Calculated properties

RuOF4 adsorbed on Zn-precovered Ru(0001) with 15.7 Zn atoms per nm², 1.02 nm² cell; RPBE//rev-vdW-DF2 (remark: the same calculation in rev-vdW-DF2 missed its lab check on clean surfaces; an adsorbed state may be short-lived); adsorption energy (negative if bound): -1.64 eV
a-Al2O3 with OH coverage of 7.2 nm⁻², Si atom (in Cl5Si2; bonded to 2 Cl and Si, and to O of the surface) of the adsorbed product of the step O-H* + Si2Cl6 → O-Si(SiCl3)Cl2* + HCl (SiCl3 = trichlorosilyl), coverage 0.90 per nm²; HSE06 ΔSCF on r2SCAN+rVV10 geometries (remark: not checked against measurements; one small patch, and a learned potential made the glass; the surface is metastable, as it has a lower form; the product may have lower forms); core-level Si 2p3/2 binding-energy shift (relative to Si bonded to 3 Cl and Si in gaseous Si2Cl6): -1.84 eV
(101)-oriented alpha-cristobalite SiO2 with a silanol number of 4.9 OH/nm2 (all single silanols), reaction O-H* + Al(OMe)3 → O-Al(OMe)2* + MeOH (first ligand exchange), 1.63 nm² cell; r2SCAN+rVV10; length of the new Al-O bond in the product: 1.72 Å
decomposition of surface-bound CH2OH to surface-bound HCHO and hydrogen adatom on Ir(100); rev-vdW-DF2 (remark: this method missed its lab check); activation barrier from the adsorbed reactant: 0.54 eV
the aqueous cleavage of the Si-Ge bond of SiH2(GeH3)-GeH3 (a cluster model of SiGe) by F⁻ with NH4⁺, 3 further explicit waters, etchant at 1 mol/L, its parts already together, associative path; ωB97M-V/C-PCM//B3LYP-D4 (remark: this method missed its lab check; ωB97M-V's barriers for Ge and SiGe are far above those from measured etch rates); Gibbs energy barrier at 25 °C (largest rise from the reactants or any minimum reached first): 79.8 kJ/mol; log10 of the Eyring rate per bond in s⁻¹ (25 °C, 1 mol/L of preassociated etchant): -1.2
amorphous indium gallium zinc oxide with an atomic ratio of In:Ga:Zn = 1:2:1, O atom (bonded to 1 In, 1 Ga and 1 Zn; 2.53 Å from the defect) at interstitial H (charge -1; as a hydroxyl; nearest metals Ga at 2.3 Å, Ga at 2.3 Å, Zn at 2.8 Å, Zn at 3.0 Å and In at 3.0 Å); r²SCAN (remark: not checked against measurements; a learned potential made the glass; metals trap two of the electrons, and in HSE06 such forms are almost never as stable as charge +1; includes a lasting rearrangement of the glass; without the cell's charged background, about 0.2 eV higher per unit of positive charge; with the core hole its sign may differ); initial-state O 1s binding-energy shift (relative to its element's mean in the defect-free film): -0.18 eV; initial-state O 1s binding-energy shift (relative to the same atom without the defect): 0.02 eV
cubic GaP (F-43m, no. 216), P recoil, bonded to 4 Ga, 144-atom cell at 0 K, kicked along [1 0.08 0.09], 55° from pointing at a bonded neighbour, on a line that passes 1.4 Å from the Ga atom 4.3 Å ahead, one trajectory after a recoil of 15.7 eV; r²SCAN (remark: not checked against measurements); potential energy over the perfect crystal's (at the trajectory's highest frame): 12.81 eV
Pb-doped 4H-SiC (P6₃mc, 1.3×10²¹ cm⁻³, 2.78% of Si sites substituted), periodic array of neutral dopants, site beside 4 C (hexagonal), at the undoped r2SCAN lattice, site symmetry 3m, no spin-orbit coupling; HSE06 on r2SCAN geometries (remark: not checked against measurements; another form is close in energy, and other methods may prefer it); shift on doping of the lowest level into which the conduction band edge splits: 0.006 eV; spectral weight of the lowest level into which the conduction band edge splits: 80 %; shift on doping of the second-lowest level into which the conduction band edge splits: 0.206 eV; spectral weight of the second-lowest level into which the conduction band edge splits: 16 %
amorphous indium gallium zinc oxide with an atomic ratio of In:Ga:Zn = 3:2:1, O atom (bonded to 2 In and 1 Ga at 1.85 to 2.19 Å), defect-free, quenched sample 5; r2SCAN with semicore states (remark: such values missed their lab check; a learned potential made the glass); quadrupole coupling C_Q of ¹⁷O: 2.76 MHz
monoclinic ZrO2 (P21/c), Os on Zr's site, charge +1, spin 3/2, about C1 symmetry, nucleus: Zr with 7 O at 2.04 to 2.35 Å, 3.38 Å from the atom with the most spin; PBEsol on HSE06 geometries (remark: hardly checked against measurements for such a metal; the isotropic part lacks core polarization); axial ⁹¹Zr hyperfine coupling b (A∥ = a + 2b): -0.76 MHz
single W atom adsorbed on a pseudomorphic Ru bilayer on Cu(111); transition-state theory on r2SCAN+rVV10 (remark: not checked against measurements; the adatom is partly embedded, or the surface buckles under it; probably depends on the cell's size; the slab's magnetism may be an artefact; the added element's arrangement is assumed; the prefactor is assumed, and may be tenfold off); rate per path of hopping in the easiest direction (25 °C): 8600 s⁻¹; rate per path of hopping in the easiest direction (100 °C): 650000 s⁻¹; rate per path of hopping in the easiest direction (250 °C): 9.8e+07 s⁻¹; rate per path of hopping in the easiest direction (400 °C): 1.7e+09 s⁻¹
interstitial O near the interface of amorphous Al2O3 on amorphous SiO2, 2.0 Å into the amorphous Al2O3 from interface 1, bonded to 1 Al + 1 O at charge +1, bonded to 3 Al at charge -2; HSE06 (remark: one site in one model); net spin moment (charge state 0): 0.00 μB; length of the O atom's shortest bond, to O (charge state 0): 1.438 Å; intrinsic atomic orbital (IAO) charge of the O atom (charge state 0): -0.46 e
V_N near the SiO2/GaN(1-100) interface, 0.5 Å into the GaN from interface 1; HSE06 (remark: one site in one model; the defect moves or rebonds away from this site; includes a wider rearrangement of the stack; this method missed its lab check); transition level above valence band of GaN (+3/+1): 1.71 eV
(-111)-oriented monoclinic HfO2 after surface hydroxylation (2.3 × 10¹⁴ terminal and 2.3 × 10¹⁴ bridging OH groups/cm²), surface Hf atom (bonded to 6 O, and to I of the adsorbate; 1.8 Å below the adsorbate-free surface's top heavy atom; one of 2 alike) beside reacted SiI4 (split into I3Si (on Hf and O) and I (on Hf)), coverage 0.76 per nm²; HSE06 ΔSCF on r2SCAN+rVV10 geometries (remark: its lab check passed, but had no case like this; its calibration, in a metal, may not carry over; other products may be lower; less sure for a transition metal in a compound); core-level Hf 4f7/2 binding energy (from the vacuum level of the adsorbate-free surface, calibrated to one measured line): 21.30 eV
V_O + 2 H near the amorphous HfO2/amorphous SiO2 interface, model 2, 0.3 Å into the amorphous HfO2 from interface 1; TASK (remark: one site in one model; a metastable level in HSE06; the passivant doesn't stay bonded at the defect; includes a wider rearrangement of the stack; an unsure charge correction; its depth differs with its charge; the same calculation in HSE06 missed its lab check); transition level above valence band of amorphous HfO2 (+3/+2): 0.52 eV
Ta in place of one Si atom 4.6 Å below the Si/Ti-terminated C54-TiSi2(131) surface, axes a < b < c; rev-vdW-DF2 (remark: this method missed its lab check on pure metals); substitution energy (Ta taken from solid Ta, Si returned to solid Si): 1.53 eV
amorphous Hf2Si2O5N2, reaction Si-N + HCl → Si-Cl + H-N of one molecule with one Si-N bond, at one 1.72 Å bond picked as typical, with the attacked Si bonded to 2 O and 2 N, and the leaving N to 3 Si at angles of 109° and 128° to the bond; rev-vdW-DF2 on r2SCAN+rVV10 geometries (remark: the same calculation in r2SCAN+rVV10 missed its lab check on reaction energies; a learned potential made the glass; other bonds change too; the search is unsure in glasses with a metal; the attacked bond doesn't fully break); reaction energy (from the free gas and the empty glass, negative if favourable): 0.77 eV
H at an interstitial site in amorphous In-Mg oxide (In:Mg = 5:1 at. ratio), 145-atom sample no. 6; HSE06 (remark: a learned potential made the glass; the activation energy is too high, to judge by measurements on In-Ga-Zn oxides); long-range migration barrier from the deepest site (charge +1): 1.53 eV
gaseous HfCp, name: (cyclopentadienyl)hafnium; binary-encounter-Bethe (BEB) theory on G0W0 levels//ωB97X-D3(BJ) (remark: not checked against measurements); peak total electron-impact ionization cross section: 18.9 Å²; electron energy at the peak of the ionization cross section: 60 eV
rhombohedral AlF3, C atom occupying a F lattice site; HSE06; distance from the C atom to its nearest neighbour, F (charge +5): 1.28 Å; displacement of the C atom from the lattice site (charge +5): 1.29 Å
amorphous indium-gallium oxide (1:5 In:Ga), O atom (bonded to 3 Ga; 3.21 Å from the defect) at an O vacancy holding one H (charge +1; as H on metal; the missing O was bonded to 1 In and 2 Ga; nearest metals Ga at 1.7 Å, In at 2.1 Å, Ga at 2.3 Å, Ga at 3.2 Å and Ga at 3.4 Å); LAK on r2SCAN geometries (remark: such values missed their lab check; a learned potential made the glass); quadrupole coupling C_Q of ¹⁷O: 4.39 MHz
amorphous indium-zinc oxide (1:5 In:Zn), O atom (bonded to 3 Zn; 3.67 Å from the defect) at interstitial H (charge +1; as a hydroxyl; nearest metals In at 2.5 Å, Zn at 2.5 Å, Zn at 2.6 Å, Zn at 2.8 Å and Zn at 2.8 Å); r²SCAN (remark: such values missed their lab check; a learned potential made the glass; includes a lasting rearrangement of the glass); quadrupole coupling C_Q of ¹⁷O: 4.42 MHz; field-gradient asymmetry η: 0.55
unfunctionalized (10-10) face of ZnO in the wurtzite structure, adsorbed product of the step N2H4 → NHNH2* + H* (N2H4 dissociates at a bond to H), coverage 0.75 per nm²; r2SCAN on r2SCAN+rVV10 geometries (remark: the product may have lower forms); shift of the vacuum level by the adsorbate (relative to the adsorbate-free surface): -0.53 eV
wurtzite GaN (P63mc, no. 186), defect pair of an As atom occupying a N lattice site and a B atom occupying a Ga lattice site, charge +1, spin 1/2, about Cs symmetry, nucleus: Ga with 4 N at 1.93 to 2.01 Å, 4.77 Å from the atom with the most spin, mean of 2 alike; DD-PBE0 on HSE06 geometries; quadrupole coupling eQVzz/h of ⁶⁹Ga: 18.2 MHz; net spin on the atom (in its Voronoi cell): 0.010 electrons